LDA gives the (010) face of SnSr₅Se₆ (C2/m, #12) (thickness t = 6.5 Å) (remark: doubtful: it includes the strain energy of another functional's geometry) a surface energy per unit area of 0.99 J m-2.
r2SCAN gives the (11-20) surface of YCuSe2 (P3m1) (4.0 Å film) a surface energy per unit area of 0.53 J m-2.
rMS-RPBEl predicts that the (110) face of CrAs₂ (Cmc2₁, #36) (thickness t = 8.8 Å) (remark: doubtful: it includes the strain energy of another functional's geometry) has a surface energy per unit area of 0.92 J m-2.
PBEsol+D3(BJ) predicts that the (112̄0) face of In₄P₃As (P3m1, #156) (thickness t = 4.2 Å) (remark: doubtful: it includes the strain energy of another functional's geometry) has a surface energy per unit area of 0.76 J m-2.
PBEsol gives the (110) face of InAu₃Sb₂ (I4/mmm, #139) (thickness t = 8.4 Å) a surface energy per unit area of 0.45 J m-2.
LDA predicts that the (110) face of Ir₂ZrCa (P4/mmm, #123) (thickness t = 11.4 Å) (remark: doubtful: it includes the strain energy of another functional's geometry) has a surface energy per unit area of 1.89 J m-2.
WC predicts that the (112̄0) face of SnGeSeTe (R3m, #160) (thickness t = 8.4 Å) (remark: doubtful: it includes the strain energy of another functional's geometry) has a surface energy per unit area of 0.34 J m-2.
BEEF-vdW gives the (110) face of AgRh₂Sc₃ (P4/mmm, #123) (thickness t = 6.8 Å) (remark: doubtful: it includes the strain energy of another functional's geometry) a surface energy per unit area of 1.33 J m-2.
PBEsol predicts that the (010) face of InZnNO (Pmc2₁, #26) (thickness t = 5.8 Å) (remark: doubtful: the cells may differ in a second way, such as a distortion that only some of them made, so their differences needn't come from the stated change) has a surface energy per unit area of 0.55 J m-2.
r2SCAN predicts that the (001) face of PdCs₂H₂ (Pnnm, #58) (thickness t = 8.1 Å) has a surface energy per unit area of 0.20 J m-2.
PBEsol gives the (110) face of RhMgSb (F4̄3m, #216) (thickness t = 8.7 Å) a surface energy per unit area of 1.06 J m-2.
r²SCAN+SOC gives the (101) surface of Ca4AlSn3 (I4/mcm) (13.3 Å film) (remark: doubtful: it includes the strain energy of another functional's geometry) a surface energy per unit area of 0.83 J m-2.
PBEsol gives the (110) surface of Zr5Se4 (I4/m) (7.3 Å film) a surface energy per unit area of 0.61 J m-2.
LDA predicts that the (100) face of Ag₂TeS (Cmc2₁, #36) (thickness t = 11.1 Å) (remark: doubtful: it includes the strain energy of another functional's geometry) has a surface energy per unit area of 0.50 J m-2.
HSE06 predicts that the (101) surface of Sc5Pd4Au (P4/mmm) (12.8 Å film) (remark: doubtful: it includes the strain energy of another functional's geometry) has a surface energy per unit area of 1.59 J m-2.
HSE06 predicts that the (100) face of Hg₂CdS₃ (I4̄m2, #119) (thickness t = 4.1 Å) has a surface energy per unit area of 0.20 J m-2.
PBEsol gives the (112̄0) face of LuSF (R3̄m, #166) (thickness t = 3.9 Å) a surface energy per unit area of 0.53 J m-2.
PBEsol predicts that the (101) surface of Mg3Ge2 (P43212) (9.9 Å film) has a surface energy per unit area of 0.73 J m-2.
mBEEF gives the (10-10) surface of MgSc2B6 (P6/mmm) (4.7 Å film) (remark: doubtful: it includes the strain energy of another functional's geometry) a surface energy per unit area of 3.01 J m-2.
PBEsol predicts that the (110) face of IrZrHf₂N (Cmcm, #63) (thickness t = 12.4 Å) has a surface energy per unit area of 2.29 J m-2.
PBEsol predicts that the (100) surface of LaAgO (P4/nmm) (12.0 Å film) has a surface energy per unit area of 0.70 J m-2.
HISS+SOC gives the (110) face of IrV₃ (Fm3̄m, #225) (thickness t = 8.4 Å) (remark: doubtful: it includes the strain energy of another functional's geometry) a surface energy per unit area of 3.31 J m-2.
r²SCAN+SOC predicts that the (010) face of MoV₃ (Cmcm, #63) (thickness t = 12.6 Å) has a surface energy per unit area of 2.77 J m-2.
r2SCAN gives the (001) face of Ag₈Rh (I4/mmm, #139) (thickness t = 6.1 Å) a surface energy per unit area of 1.15 J m-2.
PET-OMAD-S (machine-learned potential) gives the (100) surface of WPt3 (Pmmn) (9.1 Å film) a surface energy per unit area of 2.09 J m-2.
PBEsol+D3(BJ) predicts that the (001) surface of CuP2 (P21/c) (6.9 Å film) (remark: doubtful: it includes the strain energy of another functional's geometry) has a surface energy per unit area of 1.81 J m-2.
PBEsol gives the (110) face of GaAuSr₄ (P4/mmm, #123) (thickness t = 8.2 Å) a surface energy per unit area of 0.52 J m-2.
PBEsol gives the (010) surface of Pd5NiGeSi2 (Amm2) (16.9 Å film) a surface energy per unit area of 1.69 J m-2.
r²SCAN+SOC predicts that the (101) face of Zn₄PtLa₅ (P4/mmm, #123) (thickness t = 14.5 Å) (remark: doubtful: it includes the strain energy of another functional's geometry) has a surface energy per unit area of 0.92 J m-2.
r²SCAN+D3(BJ) gives the (001) face of Al₅Ru₆Mo (Immm, #71) (thickness t = 12.7 Å) a surface energy per unit area of 2.86 J m-2.
HSE06 predicts that the (010) surface of RbSr2TaO5 (Immm) (6.2 Å film) has a surface energy per unit area of 0.86 J m-2.
WC predicts that the (110) face of PdTaTiHf (P4mm, #99) (thickness t = 11.4 Å) (remark: doubtful: it includes the strain energy of another functional's geometry) has a surface energy per unit area of 2.18 J m-2.